DFT results

GaAl₃As₂SbP (space group Pm, #6), neutral missing Al atom (VAl) (next to 3 As and 1 Sb), 32-site supercell, all Δμ = 0 relative to the elemental phases / LDA (remark: doubtful: it includes the strain energy of another functional's geometry) / ΔE_f 3.03 eV
BaSrTi2O6 (space group Cm), neutral Ti vacancy (site 1 of 2), 30-atom cell, from the pure elements / PBEsol (remark: doubtful: it includes the strain energy of another functional's geometry) / ΔE_f 15.13 eV
platinum telluride PtTe (space group R-3m, #166), neutral antisite Pt on the Te sublattice (PtTe), tellurium-rich, 28 atoms/cell / PBE (remark: doubtful: it includes the strain energy of another functional's geometry) / ΔE_f 1.74 eV
SnGe₉Si₂ (space group P3m1, #156), neutral antisite Sn on the Ge sublattice (SnGe) (site 5 of 9), 36-site supercell, all Δμ = 0 relative to the elemental phases / SCAN (remark: doubtful: it includes the strain energy of another functional's geometry) / ΔE_f 0.33 eV
PbSi₂C₃ (space group P6₃mc, #186), neutral antisite C on the Si sublattice (CSi) (site 2 of 2), 36-site supercell, all Δμ = 0 relative to the elemental phases / PBEsol+D3(BJ) (remark: doubtful: it includes the strain energy of another functional's geometry) / ΔE_f 4.62 eV
zinc blende SiGe, neutral antisite Si on the Ge sublattice (SiGe), germanium-rich, 54 atoms/cell / PBE / ΔE_f -0.12 eV
AgSe (space group F-43m), neutral Se vacancy, 32-atom cell, Se-rich / PET-OMAD-S (machine-learned potential) / ΔE_f 0.30 eV
cubic Laves phase ZrMo₂, neutral missing Zr atom (VZr), molybdenum-rich, 24 atoms/cell / LDA (remark: doubtful: it includes the strain energy of another functional's geometry) / ΔE_f 5.73 eV
CuAu-I ordered InGaAs2 (space group P-4m2), neutral Li interstitial, 32-atom cell, from the pure elements / PBE (remark: doubtful: it includes the strain energy of another functional's geometry) / ΔE_f 0.10 eV
perovskite-type RbNbO₃ (space group Amm2, #38), neutral missing O atom (VO) (next to 1 Nb), 30-site supercell, all Δμ = 0 relative to the elemental phases / PBEsol / ΔE_f 5.08 eV
GaB₅As₆ (space group Pmm2, #25), neutral antisite B on the As sublattice (BAs) (site 3 of 4), 24-site supercell, all Δμ = 0 relative to the elemental phases / r2SCAN (remark: doubtful) / ΔE_f 2.79 eV
AlSb (space group P3m1), neutral Al vacancy, under +2.25% of biaxial strain in the (0001) plane, 36-atom cell, Sb-rich / LDA (remark: doubtful) / ΔE_f 2.50 eV
GdScFe₄ intermetallic (space group F-43m, #216), neutral missing Gd atom (VGd), 24-site supercell, all Δμ = 0 relative to the elemental phases / SevenNet-l3i5 (machine-learned potential) (remark: not the ground state) / ΔE_f 2.24 eV
indium aluminum gallium oxide In₂AlGaO₆ (space group R3, #146), neutral missing Ga atom (VGa), 40-site supercell, all Δμ = 0 relative to the elemental phases / PBEsol+D3 (remark: doubtful: it includes the strain energy of another functional's geometry) / ΔE_f 9.15 eV
barium lanthanum tantalum oxide Ba₂LaTaO₆ (space group R-3, #148), neutral missing O atom (VO), 30-site supercell, all Δμ = 0 relative to the elemental phases / PBE / ΔE_f 6.28 eV
scandium gold germanide ScAuGe (space group P6₃mc, #186), neutral antisite Au on the Sc sublattice (AuSc), 36-site supercell, all Δμ = 0 relative to the elemental phases / r2SCAN / ΔE_f 3.20 eV
Mo₂SSe₂Te (space group P3m1, #156), neutral interstitial Te (Teᵢ), 24-site supercell, all Δμ = 0 relative to the elemental phases / LDA (remark: doubtful: it includes the strain energy of another functional's geometry) / ΔE_f 3.05 eV
tetragonal SrTiO3 (space group I4/mcm), neutral Li interstitial, 40-atom cell, from the pure elements / SevenNet-0 (machine-learned potential) / ΔE_f 0.84 eV
Hf2ZrTiO8 (space group I-4), neutral Zr-on-Hf antisite (4-fold site), 24-atom cell, from the pure elements / MACE-MPA-0 (machine-learned potential) / ΔE_f 0.60 eV
vanadium niobium nitride V₂NbN₃ (space group P-6m2, #187), neutral interstitial N (Nᵢ), 24-site supercell, all Δμ = 0 relative to the elemental phases / MACE-MPA-0 (machine-learned potential) / ΔE_f 2.39 eV
stannite-type CuZn₂InSe₄, neutral missing Cu atom (VCu), 32-site supercell, all Δμ = 0 relative to the elemental phases / PBEsol / ΔE_f 0.70 eV
zinc blende GaBi, neutral interstitial O (Oᵢ), gallium-rich, 32 atoms/cell / AM05 (remark: doubtful: it includes the strain energy of another functional's geometry) / ΔE_f -0.89 eV
strontium iron arsenide SrFe₂As₂ (space group I4/mmm, #139), neutral missing Fe atom (VFe), 25-site supercell, all Δμ = 0 relative to the elemental phases / PBEsol / ΔE_f 0.51 eV
Al₃PAsSb (space group P3m1, #156), neutral missing As atom (VAs), 24-site supercell, all Δμ = 0 relative to the elemental phases / PBEsol / ΔE_f 3.67 eV
GaAlNAs (space group R3m, #160), neutral missing N atom (VN), 28-site supercell, all Δμ = 0 relative to the elemental phases / PET-OMAD-S (machine-learned potential) / ΔE_f 1.39 eV
lithium silicide Li₁₅Si₄ (space group I-43d, #220), neutral missing Si atom (VSi), lithium-rich, 38 atoms/cell / r2SCAN (remark: doubtful: it includes the strain energy of another functional's geometry) / ΔE_f -0.16 eV
Te-I, neutral interstitial F (Fᵢ), 27-site supercell, all Δμ = 0 relative to the elemental phases / SevenNet-l3i5 (machine-learned potential) / ΔE_f -1.80 eV
NbW3S8 (space group Pmm2), neutral Li interstitial, 24-atom cell, from the pure elements / r2SCAN+D3(BJ) / ΔE_f -2.13 eV
Heusler Ru₂FeSn, neutral antisite Fe on the Ru sublattice (FeRu), 32-site supercell, all Δμ = 0 relative to the elemental phases / PBEsol / ΔE_f 0.10 eV
half-Heusler YNiBi, neutral interstitial Y (Yᵢ), 24-site supercell, all Δμ = 0 relative to the elemental phases / PBEsol / ΔE_f 2.93 eV
orthorhombic Li₂NiO₂, neutral missing O atom (VO), 45-site supercell, all Δμ = 0 relative to the elemental phases / r2SCAN / ΔE_f 4.46 eV
Ge₃N₄ (space group I-43d, #220), neutral missing Ge atom (VGe), germanium-rich, 28 atoms/cell / PBEsol / ΔE_f 8.24 eV